Computed values

orthorhombic ScTe2(100) in Immm, orthorhombic, 11.7 Å thick film / BEEF-vdW (remark: doubtful: it includes the strain energy of another functional's geometry) / γ_surf 0.6 J/m^2
La6NSe3S2 in C2/m / DFT (r2SCAN) / electronic DOS in a window of about ±0.4 eV centered on the Fermi energy 0.424 states/eV per atom
trigonal PtCu2Al2 in P3m1, trigonal, Vac(Pt)^{×} center, 30 atoms per supercell, pure elements as reference / DFT (PBEsol) / formation energy E_f 3.0 eV
monoclinic Y2Mo2Ge2C(100) in C2/m, monoclinic, 9.2 Å thick film / DFT (r2SCAN) / average distance from each atom to its closest neighbor 2.287 Å / extent of the slab's atomic coordinates along the surface normal 8.008 Å / closest atom–atom distance 1.853 Å
Mg7In in C2/m, neutral In interstitial, 32-atom cell, Mg-rich / r2SCAN+SOC (remark: doubtful: it includes the strain energy of another functional's geometry) / formation energy E_f 1.7 eV
Y3AgIn5 in P31m, neutral H interstitial, 27-atom cell / DFT (LDA) / electronic DOS in a window of about ±0.4 eV centered on the Fermi energy 0.442 states/eV per atom
trigonal La2Pd6Al(10-10) in P-3m1, trigonal, 19.8 Å thick film / hybrid DFT (HSE06) / work function 3.2 eV
In5GaSe3S3 in Cm, sheet, 2 layers / optPBE-vdW / electron effective mass m* 0.19 m_0
Zr2TiC2 in C2/m, (010) surface, 4.7 Å film / PBEsol+DMFT / largest persistent d-electron local moment in the paramagnet 0.113 μ_B / instantaneous d-shell moment (maximum over sites) 1.544 μ_B / ratio of the quasiparticle effective mass to the band mass 1.054
hexagonal titanium monoselenide in P-6m2, hexagonal / optB86b-vdW / electronic DOS in a window of about ±0.2 eV centered on the Fermi energy 0.230 states/eV per atom / average electron speed at the Fermi level 2.138 10⁵ m/s
hexagonal tungsten(VI) oxide in P6_3/mcm, hexagonal, Vac(W)^{×} center, 24-atom simulation cell / DFT (PBEsol) (remark: doubtful: the moment doesn't fit the electron count, so bands are partly filled on this k-mesh) / total magnetic moment per cell 3.761 μ_B / highest spin moment of any atom 0.619 μ_B
ZnN2O6 in Pa-3, neutral O vacancy, 36-atom cell, from the pure elements / DFT (r2SCAN) / formation energy E_f 1.3 eV
AgCuS in Pnma, (100) surface, 7.9 Å film / sX-LDA / electron affinity 3.4 eV
CaMgP2Se6, sheet / AM05 / calculated largest energy gap near the Fermi level 2.257 eV / calculated gap between the highest occupied and lowest unoccupied levels 2.257 eV
tetragonal La2PdNi3Ga4 in P-4m2, tetragonal, Ni(La)^{×} center, 30-atom simulation cell / DFT (r2SCAN) / mean outward displacement of first-shell atoms from the defect site -0.044 Å / largest host-atom relaxation distance 0.160 Å
trigonal NaSrCuF6 in P312, trigonal, Na(i)^{×} center, 27-atom simulation cell / r2SCAN+D4 / total magnetic moment per cell 5 μ_B / highest spin moment of any atom 1.218 μ_B
trigonal Y2HfN3 in P-3m1, trigonal / SevenNet-l3i5 (machine-learned potential) / G_VRH 105.5 GPa / VRH-averaged elastic modulus E 268.4 GPa / elastic stiffness c11 335.1 GPa / elastic stiffness c12 129.8 GPa / elastic stiffness c13 125.9 GPa / elastic stiffness c33 332.0 GPa
tetragonal K2SCl4Br2(101) in I4/m, tetragonal, 22.7 Å thick film / PBEsol+D3(BJ) / ionisation energy 6.2 eV
rhombohedral Bi2Se2Te in R3m, rhombohedral, isolated sheet, layer count 2 / rVV10 (remark: doubtful) / electron affinity 4.8 eV
orthorhombic Ru4AlGe5 in Amm2, orthorhombic / DFT (PBEsol) (remark: doubtful: the cell and its end members may not have kept one structure) / mixing enthalpy with respect to I4/mmm Ru2Al3 and I4/mmm Ru2Ge3 -9.201 meV atom⁻¹
orthorhombic Rh2PtCuAl8 in C222, orthorhombic / DFT (PBEsol) / electronic DOS in a window of about ±0.4 eV centered on the Fermi energy 0.414 states/eV per atom
PbSnS2, slab model of the (10-10) surface, ~8 Å slab cut parallel to {211} of the cubic parent structure, with Sr occupying the outermost Pb sites / DFT (PBEsol) / electron affinity 3.0 eV
Fe2P-type Pt2Ge / HISS+SOC / average volume per atom 15 Å³/atom
orthorhombic Sc2InN3(001) in Pmmn, orthorhombic, 9.6 Å thick film / PET-OMAD-S (machine-learned potential) / γ_surf 1.9 J/m^2